Simulation summary

Crystal  Symmetry  Functional  Result  experiment
Sr₂CN₂F₂  P3̄m1, #164  r²SCAN  electronic permittivity 2.56  -
ZnLiSb  F4̄3m, #216  r²SCAN  electronic permittivity 12.46; lowest optical vibration at Γ 151 cm⁻¹; highest vibration at Γ, with the longitudinal shift 314 cm⁻¹  -
WNa₂Se₄  Pnma, #62  r²SCAN  electronic permittivity 4.81  -
SnS₂  Fd3̄m, #227  r²SCAN  electronic permittivity 6.46  SnS2 (P-3m1): electronic permittivity 5.7 (along c, infrared reflectivity)